DFT results

bare W(110) versus amorphous Si3N4 with surface densities of 4.3 nm⁻² NH2 and 4.3 nm⁻² NH, initial uptake of bis(tert-butylimido)bis(dimethylamido)molybdenum after the inhibitor acetylacetone (enol) (100 Pa; a full layer wherever it stays), precursor at 10 Pa / transition-state theory on r²SCAN+rVV10 (no better than guessing on published processes) (remark: this method missed its lab check on sticking probabilities; first steps on ideal surfaces, not a film's selectivity; one patch of a glass that a learned potential made; the slab has a lower form; this approach missed its lab check on selectivity; uptake on W(110) is rough) / log10[uptake rate on W(110) / uptake rate on Si3N4] at 150 °C: -41.9 / log10[uptake rate on W(110) / uptake rate on Si3N4] at 250 °C: -34.8